Calculations on P6/mmm NdGa2(0001) on Fd-3m La2Zr2O7(110) with r²SCAN+rVV10 (remark: this method failed a lab check: work of separation) yield a work of separation per unit area of 1.05 J m⁻².
Calculations on hexagonal BN (0001)/CdCl2 (0001) with r²SCAN+rVV10 with HSE06 band edges yield a hole barrier from BN into CdCl2 of 2.05 eV and an electron barrier from CdCl2 into BN of 2.71 eV.
With r²SCAN+rVV10, we obtain for the TiSe (10-10)/MoSi2 (001) interface a work of separation per unit area of 1.61 J m⁻², a minimum interfacial distance of 2.31 Å and a ΔΦ (TiSe relative to MoSi2) of -0.641 eV.
With r²SCAN+rVV10, we obtain for Fm-3m Li2Se(110) on I-42d AgInS2(101) a work of separation per unit area of 0.601 J m⁻², a minimum interfacial distance of 2.35 Å and an interface dipole Δ of -0.972 eV.
Calculations on Al0.9In0.1O1.5/GaN with r2SCAN (remark: a learned potential made the glass) yield a volumetric mass density of the gate dielectric of 3.33 g/cc and a high-frequency dielectric constant of the insulator of 2.79.
Calculations on the PtCoO2 (0001)/SiC2N4 (111) interface with r²SCAN+rVV10 yield a minimum interfacial distance of 2.00 Å and an interface dipole Δ of 0.609 eV.
Calculations on Al (111)/ScNiSb (110) with r²SCAN+rVV10 with HSE06 band edges (remark: this method failed a lab check: a barrier's change between two metals on one substrate) yield a Schottky barrier Φn of 0.258 eV and a Schottky barrier Φp of 0.102 eV.
With r²SCAN+rVV10 with HSE06 band edges, we obtain for Immm Ti3B4(001) on R-3m Bi2Se3(0001) (remark: this method failed a lab check: a barrier's change between two metals on one substrate) a Schottky barrier Φp of 0.773 eV.
Calculations on Sc2O3 (100)/MgO (100) with r²SCAN+rVV10 with HSE06 band edges yield a hole barrier from Sc2O3 into MgO of 0.0170 eV and an electron barrier from MgO into Sc2O3 of -0.990 eV.
Calculations on Al3Zr on amorphous HfO2 with r2SCAN (remark: a learned potential made the glass; this method failed a lab check: effective work function on HfO₂) yield a WF_eff of 3.45 eV.
Calculations on BAs (001) contacted by NiSi2 with r2SCAN yield an areal energy density of the interface of 1.03 J m⁻².
With r²SCAN+rVV10, we obtain for the TbMg (111)/CaGa4O7 (100) interface (remark: this method failed a lab check: work of separation) a work of separation per unit area of 3.49 J m⁻².